With r²SCAN, we obtain for Hg3Zn5S6Se2 [P3m1] (-0.8% biaxial strain in the (0001) plane) a V/N of 22 Å^3/atom.
With r2SCAN+D3(BJ), we obtain for CH8N4O4Te [P-1] a ρ of 2.670 g/cc, a mean distance to the closest neighbouring atom of 1.239 angstrom, an a-axis lattice constant of 6.797 angstrom, a cell length b of 7.057 angstrom, a cell length c of 7.850 angstrom and an average Te-site bond length (4 nearest neighbors) of 1.822 angstrom.
With r²SCAN, we obtain for ZrTaSnSe6 [Cm] a calculated E_g of 0.0 eV.
Calculations on TaPt2Ni [I4/mmm] with PBEsol yield an isotropic aggregate V_P of 4.956 km/s, a S-wave velocity of the polycrystalline material of 2.622 km/s and a θ_D from the mean sound velocity of 359.5 K.
Calculations on Pt5Si [P-62m] with PET-OMat-S (machine-learned potential) yield a V/N of 15 Å^3/atom.
With PET-OMAD-S (machine-learned potential), we obtain for Ta3Zr2Fe2 [C2/m] (-1.2% biaxial strain in the (001) plane) an elastic strain energy of 2.648 meV/atom and a mean in-plane stress σ_∥ (positive = tensile) of -2.115 GPa.
With PBEsol, we obtain for Ti3Ag3Au [Amm2] an electronic density of states near the Fermi level (within about 0.4 eV) of 0.650 states/eV per atom, a spin polarisation near the Fermi level of 8.28 %, a largest local magnetic moment (spin contribution) of 0.402 Bohr magnetons and an energy relative to the Cmcm ordering with 56% unlike pairs of 0.007 meV/atom.
Calculations on iron arsenide [I4_1md] with rev-vdW-DF2 yield an optical reflectivity at a wavelength of 589 nm of 47.16 %, a refractive index at 589 nm of 2.802, a 589 nm extinction coefficient of 2.599, a refractive index at 193 nm of 1.183 and a 193 nm extinction coefficient of 2.772.